Crystal; Space group; System; Method; Result
monoclinic Na2Ca3H2(PO4)2; #14; -; r2SCAN; formation energy -2.4 eV/atom
orthorhombic Be4ZrN4; #63; -; r2SCAN; bulk modulus 204 GPa
orthorhombic Ca3N2 (tricalcium dinitride); #60; neutral N vacancy, N-rich growth conditions; r2SCAN; formation energy 3.1 eV
Ba16CuAl6TaSb8S40; Cm; -; HSEsol; "theoretical band gap with spin-orbit coupling 1.69 eV; density 4.20 g/cm³; energy above competing phases 33 meV/atom"
hexagonal BaBi2O6; #193; -; HSE06; volume 17 Å³/atom
orthorhombic Ca5AlSiSb; #46; -; r2SCAN; mean energy of a set of vacancies 1.14 eV
Mg3Ga10As12; P3m1; -; r2SCAN; volume 23 Å³/atom
rhombohedral Ba2SrB6S12; #148; -; r2SCAN; formation energy -1.1 eV/atom
orthorhombic KBaFe3Co3; #38; -; r2SCAN; "shear modulus 11 GPa; Young's modulus 28 GPa"
TiRh3Ga2; P4/nmm; (001) surface, sites: 2; the study of adsorption in the RPA (on RPBE's orbitals and structures); energy of CO on one atom less that at its best other site, in the RPA -0.19 eV
monoclinic InAlTe2(001) slab; #15; -; r²SCAN+rVV10; ionization potential 5.0 eV
rhombohedral ScNi3Cu2(20-25) slab; #160; ISPIN = 1; r2SCAN; surface energy 2.2 J/m2
trigonal Be2TiN2; #164; -; r2SCAN; "largest atomic moment 0.57 μB; magnetisation 0.00 T; size of the spin polarisation at Fermi level 4 %; lead of parallel spins over the best other order -4.4 meV per magnetic atom"
orthorhombic Rb2VSe3(001) slab; #63; -; the study of adsorption in HSE06+D4 (starting from r²SCAN+rVV10's structures); adsorption energy of H by HSE06+D4 0.30 eV
FeCo2Ni; F-43m; -; r2SCAN; "largest atomic moment 2.99 μB; magnetisation 1.93 T; size of the spin polarisation at Fermi level 81 %; lead of parallel spins over the best other order 138 meV per magnetic atom"
cubic MgCu4In; #216; -; r2SCAN; "density 7.66 g/cm³; energy above competing phases -22 meV/atom; cohesive energy 3.40 eV/atom; states at Fermi level 0.43 per eV per atom"